Computed values

divanadium phosphide in Pnma (r2SCAN structure, axes b < a < c) was studied in LAK + Boltzmann transport with a constant mean free path (remark: the same calculation in r2SCAN missed its lab check), where its low-field Hall coefficient R_0 for H ∥ a at T = 295 K equals -1.29 ×10⁻¹⁰ m³/C, its ordinary Hall coefficient for B ∥ b and ω_cτ ≪ 1 at 295 K (R_H < 0 for electrons) equals -1.40 ×10⁻¹⁰ m³/C, its ordinary weak-field Hall coefficient at 295 K with the field along the c axis (negative for electron-like carriers) equals -1.58 ×10⁻¹⁰ m³/C and its orientationally averaged weak-field ordinary Hall coefficient at 295 K equals -1.42 ×10⁻¹⁰ m³/C.
CaRu2Ge2 in I4/mmm (r2SCAN structure) was studied in r2SCAN + spin-orbit coupling + Boltzmann transport with a constant relaxation time (remark: the same calculation in r2SCAN missed its lab check on Hall coefficients for a constant mean free path; so anisotropic that a polycrystal's value can lie far from the mean), where its low-field Hall coefficient R_0 for H ∥ a at T = 295 K equals -9.77 ×10⁻¹⁰ m³/C, its ordinary weak-field Hall coefficient at 295 K with the field along the c axis (negative for electron-like carriers) equals 1.78 ×10⁻¹⁰ m³/C and its orientationally averaged weak-field ordinary Hall coefficient at 295 K equals -5.92 ×10⁻¹⁰ m³/C.
Within LAK + Boltzmann transport with a constant mean free path, Ba3Al5 in P63/mmc (r2SCAN structure) (remark: the same calculation in r2SCAN missed its lab check; the mean Hall coefficient's sign depends on the scattering that is assumed) is found to have a low-field Hall coefficient R_0 for H ∥ a at T = 295 K of 5.94 ×10⁻¹⁰ m³/C, an ordinary weak-field Hall coefficient at 295 K with the field along the c axis (negative for electron-like carriers) of 1.32 ×10⁻¹⁰ m³/C and an orientationally averaged weak-field ordinary Hall coefficient at 295 K of 4.40 ×10⁻¹⁰ m³/C.
Ru2B3 in P63/mmc (r2SCAN structure) was studied in PBEsol + Boltzmann transport with a constant relaxation time (remark: the same calculation in r2SCAN missed its lab check on Hall coefficients for a constant mean free path; a component's sign depends on the scattering that is assumed), where its low-field Hall coefficient R_0 for H ∥ a at T = 295 K equals 3.51 ×10⁻¹⁰ m³/C, its ordinary weak-field Hall coefficient at 295 K with the field along the c axis (negative for electron-like carriers) equals 0.532 ×10⁻¹⁰ m³/C and its orientationally averaged weak-field ordinary Hall coefficient at 295 K equals 2.52 ×10⁻¹⁰ m³/C.
Lu2Cu2In in P4/mbm (r2SCAN structure) was studied in HSE06 + Boltzmann transport with a constant relaxation time (remark: the same calculation in r2SCAN missed its lab check on Hall coefficients for a constant mean free path; so anisotropic that a polycrystal's value can lie far from the mean), where its low-field Hall coefficient R_0 for H ∥ a at T = 295 K equals 2.28 ×10⁻¹⁰ m³/C, its ordinary weak-field Hall coefficient at 295 K with the field along the c axis (negative for electron-like carriers) equals 1.13 ×10⁻¹⁰ m³/C and its orientationally averaged weak-field ordinary Hall coefficient at 295 K equals 1.90 ×10⁻¹⁰ m³/C.
RbC8 in Fddd (r2SCAN structure, axes a < b < c) was studied in PBEsol + Boltzmann transport with a constant relaxation time (remark: the same calculation in r2SCAN missed its lab check on Hall coefficients for a constant mean free path; so anisotropic that a polycrystal's value can lie far from the mean), where its low-field Hall coefficient R_0 for H ∥ a at T = 295 K equals -6.25 ×10⁻¹⁰ m³/C, its ordinary Hall coefficient for B ∥ b and ω_cτ ≪ 1 at 295 K (R_H < 0 for electrons) equals 3.69 ×10⁻¹⁰ m³/C, its ordinary weak-field Hall coefficient at 295 K with the field along the c axis (negative for electron-like carriers) equals 2.86 ×10⁻¹⁰ m³/C and its orientationally averaged weak-field ordinary Hall coefficient at 295 K equals 0.099 ×10⁻¹⁰ m³/C.
alpha-gallium (r2SCAN structure, axes a < c < b) was studied in LAK + Boltzmann transport with a constant relaxation time (remark: the same calculation in r2SCAN missed its lab check on Hall coefficients for a constant mean free path; a component's sign depends on the scattering that is assumed; so anisotropic that a polycrystal's value can lie far from the mean), where its low-field Hall coefficient R_0 for H ∥ a at T = 295 K equals -5.77 ×10⁻¹⁰ m³/C, its ordinary Hall coefficient for B ∥ b and ω_cτ ≪ 1 at 295 K (R_H < 0 for electrons) equals -0.669 ×10⁻¹⁰ m³/C, its ordinary weak-field Hall coefficient at 295 K with the field along the c axis (negative for electron-like carriers) equals -9.32 ×10⁻¹⁰ m³/C and its orientationally averaged weak-field ordinary Hall coefficient at 295 K equals -5.25 ×10⁻¹⁰ m³/C.
Within r2SCAN + spin-orbit coupling + Boltzmann transport with a constant mean free path, Pt2Si in I4/mmm (r2SCAN structure) (remark: the same calculation in r2SCAN missed its lab check; the mean Hall coefficient's sign depends on the scattering that is assumed; so anisotropic that a polycrystal's value can lie far from the mean) is found to have a low-field Hall coefficient R_0 for H ∥ a at T = 295 K of -0.460 ×10⁻¹⁰ m³/C, an ordinary weak-field Hall coefficient at 295 K with the field along the c axis (negative for electron-like carriers) of 1.55 ×10⁻¹⁰ m³/C and an orientationally averaged weak-field ordinary Hall coefficient at 295 K of 0.211 ×10⁻¹⁰ m³/C.
Within r2SCAN + Boltzmann transport with a constant mean free path, LaZn4 in Cmcm (r2SCAN structure, axes c < a < b) (remark: this method missed its lab check; the bands' parts of the mean Hall coefficient nearly cancel, so unequal scattering could change even its sign) is found to have a low-field Hall coefficient R_0 for H ∥ a at T = 295 K of 0.736 ×10⁻¹⁰ m³/C, an ordinary Hall coefficient for B ∥ b and ω_cτ ≪ 1 at 295 K (R_H < 0 for electrons) of -1.46 ×10⁻¹⁰ m³/C, an ordinary weak-field Hall coefficient at 295 K with the field along the c axis (negative for electron-like carriers) of -2.98 ×10⁻¹⁰ m³/C and an orientationally averaged weak-field ordinary Hall coefficient at 295 K of -1.23 ×10⁻¹⁰ m³/C.
Within r2SCAN + Boltzmann transport with a constant mean free path, HfNiAl in P-62m (r2SCAN structure) (remark: this method missed its lab check; so anisotropic that a polycrystal's value can lie far from the mean) is found to have a low-field Hall coefficient R_0 for H ∥ a at T = 295 K of 2.38 ×10⁻¹⁰ m³/C, an ordinary weak-field Hall coefficient at 295 K with the field along the c axis (negative for electron-like carriers) of 101 ×10⁻¹⁰ m³/C and an orientationally averaged weak-field ordinary Hall coefficient at 295 K of 35.4 ×10⁻¹⁰ m³/C.
Within r2SCAN + Boltzmann transport with a constant mean free path, ScPtGa in Pnma (r2SCAN structure, axes b < a < c) (remark: this method missed its lab check; a component's sign depends on the scattering that is assumed; the bands' parts of the mean Hall coefficient nearly cancel, so unequal scattering could change even its sign; so anisotropic that a polycrystal's value can lie far from the mean) is found to have a low-field Hall coefficient R_0 for H ∥ a at T = 295 K of 3.30 ×10⁻¹⁰ m³/C, an ordinary Hall coefficient for B ∥ b and ω_cτ ≪ 1 at 295 K (R_H < 0 for electrons) of -0.177 ×10⁻¹⁰ m³/C, an ordinary weak-field Hall coefficient at 295 K with the field along the c axis (negative for electron-like carriers) of -0.766 ×10⁻¹⁰ m³/C and an orientationally averaged weak-field ordinary Hall coefficient at 295 K of 0.784 ×10⁻¹⁰ m³/C.
Within PBEsol + Boltzmann transport with a constant relaxation time, vanadium aluminum carbide MAX phase in P63/mmc (r2SCAN structure) (remark: the same calculation in r2SCAN missed its lab check on Hall coefficients for a constant mean free path; a component's sign depends on the scattering that is assumed; so anisotropic that a polycrystal's value can lie far from the mean) is found to have a low-field Hall coefficient R_0 for H ∥ a at T = 295 K of -2.48 ×10⁻¹⁰ m³/C, an ordinary weak-field Hall coefficient at 295 K with the field along the c axis (negative for electron-like carriers) of 0.379 ×10⁻¹⁰ m³/C and an orientationally averaged weak-field ordinary Hall coefficient at 295 K of -1.53 ×10⁻¹⁰ m³/C.
Within r2SCAN + Boltzmann transport with a constant mean free path, Nb5Ge3B in P63/mcm (r2SCAN structure) (remark: this method missed its lab check; a component's sign depends on the scattering that is assumed; the bands' parts of the mean Hall coefficient nearly cancel, so unequal scattering could change even its sign) is found to have a low-field Hall coefficient R_0 for H ∥ a at T = 295 K of -1.15 ×10⁻¹⁰ m³/C, an ordinary weak-field Hall coefficient at 295 K with the field along the c axis (negative for electron-like carriers) of 1.97 ×10⁻¹⁰ m³/C and an orientationally averaged weak-field ordinary Hall coefficient at 295 K of -0.110 ×10⁻¹⁰ m³/C.
Re3N in P-6m2 (r2SCAN structure) was studied in r2SCAN + Boltzmann transport with a constant relaxation time (remark: this method missed its lab check on Hall coefficients for a constant mean free path), where its low-field Hall coefficient R_0 for H ∥ a at T = 295 K equals -0.037 ×10⁻¹⁰ m³/C, its ordinary weak-field Hall coefficient at 295 K with the field along the c axis (negative for electron-like carriers) equals -1.82 ×10⁻¹⁰ m³/C and its orientationally averaged weak-field ordinary Hall coefficient at 295 K equals -0.632 ×10⁻¹⁰ m³/C.
Within r2SCAN + spin-orbit coupling + Boltzmann transport with a constant relaxation time, LiAuSn in P63/mmc (r2SCAN structure) (remark: the same calculation in r2SCAN missed its lab check on Hall coefficients for a constant mean free path) is found to have a low-field Hall coefficient R_0 for H ∥ a at T = 295 K of 1.27 ×10⁻¹⁰ m³/C, an ordinary weak-field Hall coefficient at 295 K with the field along the c axis (negative for electron-like carriers) of 6.18 ×10⁻¹⁰ m³/C and an orientationally averaged weak-field ordinary Hall coefficient at 295 K of 2.91 ×10⁻¹⁰ m³/C.
Within PBEsol + Boltzmann transport with a constant mean free path, Pt5CdP in P4/mmm (r2SCAN structure) (remark: the same calculation in r2SCAN missed its lab check; a component's sign depends on the scattering that is assumed) is found to have a low-field Hall coefficient R_0 for H ∥ a at T = 295 K of 5.51 ×10⁻¹⁰ m³/C, an ordinary weak-field Hall coefficient at 295 K with the field along the c axis (negative for electron-like carriers) of 1.83 ×10⁻¹⁰ m³/C and an orientationally averaged weak-field ordinary Hall coefficient at 295 K of 4.28 ×10⁻¹⁰ m³/C.
Within LAK + Boltzmann transport with a constant relaxation time, Lu3Ir in Pnma (r2SCAN structure, axes c < a < b) (remark: the same calculation in r2SCAN missed its lab check on Hall coefficients for a constant mean free path; the mean Hall coefficient's sign depends on the scattering that is assumed) is found to have a low-field Hall coefficient R_0 for H ∥ a at T = 295 K of -1.06 ×10⁻¹⁰ m³/C, an ordinary Hall coefficient for B ∥ b and ω_cτ ≪ 1 at 295 K (R_H < 0 for electrons) of 4.31 ×10⁻¹⁰ m³/C, an ordinary weak-field Hall coefficient at 295 K with the field along the c axis (negative for electron-like carriers) of 3.15 ×10⁻¹⁰ m³/C and an orientationally averaged weak-field ordinary Hall coefficient at 295 K of 2.13 ×10⁻¹⁰ m³/C.
BaPtSb in P-6m2 (r2SCAN structure) was studied in HSE06 + Boltzmann transport with a constant relaxation time (remark: the same calculation in r2SCAN missed its lab check on Hall coefficients for a constant mean free path; without dispersion, so weakly bound layers or chains may lie too far apart; so anisotropic that a polycrystal's value can lie far from the mean), where its low-field Hall coefficient R_0 for H ∥ a at T = 295 K equals 3.62 ×10⁻¹⁰ m³/C, its ordinary weak-field Hall coefficient at 295 K with the field along the c axis (negative for electron-like carriers) equals 6.47 ×10⁻¹⁰ m³/C and its orientationally averaged weak-field ordinary Hall coefficient at 295 K equals 4.57 ×10⁻¹⁰ m³/C.
Within r2SCAN + Boltzmann transport with a constant mean free path, V8N in P42/mnm (r2SCAN structure) (remark: this method missed its lab check; so anisotropic that a polycrystal's value can lie far from the mean) is found to have a low-field Hall coefficient R_0 for H ∥ a at T = 295 K of 1.58 ×10⁻¹⁰ m³/C, an ordinary weak-field Hall coefficient at 295 K with the field along the c axis (negative for electron-like carriers) of 2.27 ×10⁻¹⁰ m³/C and an orientationally averaged weak-field ordinary Hall coefficient at 295 K of 1.81 ×10⁻¹⁰ m³/C.
Within HSE06 + Boltzmann transport with a constant relaxation time, SrIn4 in I4/mmm (r2SCAN structure) (remark: the same calculation in r2SCAN missed its lab check on Hall coefficients for a constant mean free path; so anisotropic that a polycrystal's value can lie far from the mean) is found to have a low-field Hall coefficient R_0 for H ∥ a at T = 295 K of 1.82 ×10⁻¹⁰ m³/C, an ordinary weak-field Hall coefficient at 295 K with the field along the c axis (negative for electron-like carriers) of 8.48 ×10⁻¹⁰ m³/C and an orientationally averaged weak-field ordinary Hall coefficient at 295 K of 4.04 ×10⁻¹⁰ m³/C.
Within PBEsol + Boltzmann transport with a constant relaxation time, Ru4Al3B2 in P4/mmm (r2SCAN structure) (remark: the same calculation in r2SCAN missed its lab check on Hall coefficients for a constant mean free path; the mean Hall coefficient's sign depends on the scattering that is assumed; so anisotropic that a polycrystal's value can lie far from the mean) is found to have a low-field Hall coefficient R_0 for H ∥ a at T = 295 K of 2.51 ×10⁻¹⁰ m³/C, an ordinary weak-field Hall coefficient at 295 K with the field along the c axis (negative for electron-like carriers) of 0.907 ×10⁻¹⁰ m³/C and an orientationally averaged weak-field ordinary Hall coefficient at 295 K of 1.98 ×10⁻¹⁰ m³/C.
Within PBEsol + Boltzmann transport with a constant relaxation time, Ni5Ga3 in Cmmm (r2SCAN structure, axes c < a < b) (remark: the same calculation in r2SCAN missed its lab check on Hall coefficients for a constant mean free path; a component's sign depends on the scattering that is assumed) is found to have a low-field Hall coefficient R_0 for H ∥ a at T = 295 K of -0.295 ×10⁻¹⁰ m³/C, an ordinary Hall coefficient for B ∥ b and ω_cτ ≪ 1 at 295 K (R_H < 0 for electrons) of -2.08 ×10⁻¹⁰ m³/C, an ordinary weak-field Hall coefficient at 295 K with the field along the c axis (negative for electron-like carriers) of 1.11 ×10⁻¹⁰ m³/C and an orientationally averaged weak-field ordinary Hall coefficient at 295 K of -0.423 ×10⁻¹⁰ m³/C.
Within PBEsol + Boltzmann transport with a constant relaxation time, LuCuSi in P63/mmc (r2SCAN structure) (remark: the same calculation in r2SCAN missed its lab check on Hall coefficients for a constant mean free path; the mean Hall coefficient's sign depends on the scattering that is assumed) is found to have a low-field Hall coefficient R_0 for H ∥ a at T = 295 K of 7.70 ×10⁻¹⁰ m³/C, an ordinary weak-field Hall coefficient at 295 K with the field along the c axis (negative for electron-like carriers) of 6.96 ×10⁻¹⁰ m³/C and an orientationally averaged weak-field ordinary Hall coefficient at 295 K of 7.46 ×10⁻¹⁰ m³/C.
Within HSE06 + Boltzmann transport with a constant mean free path, Ba3Ge2N2 in P21/m (r2SCAN structure, axes b < a < c) (remark: the same calculation in r2SCAN missed its lab check; without dispersion, so weakly bound layers or chains may lie too far apart; a component's sign depends on the scattering that is assumed; so anisotropic that a polycrystal's value can lie far from the mean; numerically unsure, as it hardly conducts in one direction) is found to have an orientationally averaged weak-field ordinary Hall coefficient at 295 K of -4.36 ×10⁻¹⁰ m³/C.
BiPtSe in P213 (r2SCAN structure) was studied in LAK + Boltzmann transport with a constant mean free path (remark: the same calculation in r2SCAN missed its lab check; the mean Hall coefficient's sign depends on the scattering that is assumed), where its ordinary low-field Hall coefficient R_H at 295 K (negative for electrons) equals 2.33 ×10⁻¹⁰ m³/C.
Within LAK + Boltzmann transport with a constant mean free path, Pd5SnSi in P4/mmm (r2SCAN structure) (remark: the same calculation in r2SCAN missed its lab check) is found to have a low-field Hall coefficient R_0 for H ∥ a at T = 295 K of 4.45 ×10⁻¹⁰ m³/C, an ordinary weak-field Hall coefficient at 295 K with the field along the c axis (negative for electron-like carriers) of 2.50 ×10⁻¹⁰ m³/C and an orientationally averaged weak-field ordinary Hall coefficient at 295 K of 3.80 ×10⁻¹⁰ m³/C.
LaPt2B2C in I4/mmm (r2SCAN structure) was studied in PBEsol + Boltzmann transport with a constant mean free path (remark: the same calculation in r2SCAN missed its lab check), where its low-field Hall coefficient R_0 for H ∥ a at T = 295 K equals -2.19 ×10⁻¹⁰ m³/C, its ordinary weak-field Hall coefficient at 295 K with the field along the c axis (negative for electron-like carriers) equals -3.49 ×10⁻¹⁰ m³/C and its orientationally averaged weak-field ordinary Hall coefficient at 295 K equals -2.63 ×10⁻¹⁰ m³/C.
SrPtAs in P63/mmc (r2SCAN structure) was studied in HSE06 + Boltzmann transport with a constant mean free path (remark: the same calculation in r2SCAN missed its lab check; so anisotropic that a polycrystal's value can lie far from the mean), where its low-field Hall coefficient R_0 for H ∥ a at T = 295 K equals 5.88 ×10⁻¹⁰ m³/C, its ordinary weak-field Hall coefficient at 295 K with the field along the c axis (negative for electron-like carriers) equals 5.11 ×10⁻¹⁰ m³/C and its orientationally averaged weak-field ordinary Hall coefficient at 295 K equals 5.62 ×10⁻¹⁰ m³/C.
Hf3Ge2 in P4/mbm (r2SCAN structure) was studied in r2SCAN + Boltzmann transport with a constant mean free path (remark: this method missed its lab check; a component's sign depends on the scattering that is assumed), where its low-field Hall coefficient R_0 for H ∥ a at T = 295 K equals 1.14 ×10⁻¹⁰ m³/C, its ordinary weak-field Hall coefficient at 295 K with the field along the c axis (negative for electron-like carriers) equals 2.72 ×10⁻¹⁰ m³/C and its orientationally averaged weak-field ordinary Hall coefficient at 295 K equals 1.67 ×10⁻¹⁰ m³/C.
Within LAK + Boltzmann transport with a constant mean free path, HfMoGe in Pnma (r2SCAN structure, axes b < a < c) (remark: the same calculation in r2SCAN missed its lab check; a component's sign depends on the scattering that is assumed) is found to have a low-field Hall coefficient R_0 for H ∥ a at T = 295 K of 3.45 ×10⁻¹⁰ m³/C, an ordinary Hall coefficient for B ∥ b and ω_cτ ≪ 1 at 295 K (R_H < 0 for electrons) of -4.76 ×10⁻¹⁰ m³/C, an ordinary weak-field Hall coefficient at 295 K with the field along the c axis (negative for electron-like carriers) of 2.31 ×10⁻¹⁰ m³/C and an orientationally averaged weak-field ordinary Hall coefficient at 295 K of 0.331 ×10⁻¹⁰ m³/C.
TaPd in P4/nmm (r2SCAN structure) was studied in HSE06 + Boltzmann transport with a constant mean free path (remark: the same calculation in r2SCAN missed its lab check; a component's sign depends on the scattering that is assumed; so anisotropic that a polycrystal's value can lie far from the mean), where its low-field Hall coefficient R_0 for H ∥ a at T = 295 K equals 1.49 ×10⁻¹⁰ m³/C, its ordinary weak-field Hall coefficient at 295 K with the field along the c axis (negative for electron-like carriers) equals -0.009 ×10⁻¹⁰ m³/C and its orientationally averaged weak-field ordinary Hall coefficient at 295 K equals 0.991 ×10⁻¹⁰ m³/C.
Within r2SCAN + Boltzmann transport with a constant mean free path, Cs in Fm-3m (r2SCAN structure) (remark: this method missed its lab check) is found to have an ordinary low-field Hall coefficient R_H at 295 K (negative for electrons) of -7.61 ×10⁻¹⁰ m³/C.